S_Te (site 2 of 4) in WMo3Se4Te4 in P3m1 (1 out of 12) was studied in HSE06@PBE, where its calculated largest Eg near the Fermi energy equals 0.955 eV and its calculated HOMO-LUMO energy gap ΔEHL equals 0.955 eV.

Within PET-OMAD-S (machine-learned potential), the (001) surface of tetragonal WSi2 (slab thickness = 11.7 Å) is found to have a surface energy per unit area of 2.48 J m⁻².

Within DFT (LDA), the (110) surface of CsCl-type LaHg (slab thickness = 16.6 Å) is found to have an E_vac − EF of 3.32 eV.

Within r2SCAN+SOC, Cd2SnSe3 in P-3m1 (remark: doubtful) is found to have a D(E) averaged from about 0.4 eV below to about 0.4 eV above EF of 0.065 states/eV per atom.